Computed values

MgBeSe2 [Pmc21] was studied in PET-OMat-S+D3(BJ) (machine-learned potential), where its enthalpy of mixing ΔH<sub>mix</sub> from the P63mc end members MgSe and BeSe equals 54.61 meV/atom.